crystal & symmetry & system & theory & computed maximum bandgap in the neighbourhood of the Fermi energy [eV] & computed HOMO-LUMO gap [eV] \\
\hline
Mo$_{4}$Se$_{5}$Te$_{3}$ & P3m1 & - & PBE+D3(BJ) & 0.450 & 0.450 \\
Al$_{2}$B$_{3}$As$_{5}$ & Cm & - & DFT (LDA) & 0.352 & 0.352 \\
Ge$_{3}$N$_{4}$ & I$\bar{4}$3d & C dopant on a N site, 6.25% C-doped & DFT-PBEsol & 0.698 & 0.698 \\
Al$_{3}$PAsSb & Cm & - & r2SCAN+D3(BJ) & 1.170 & 1.170 \\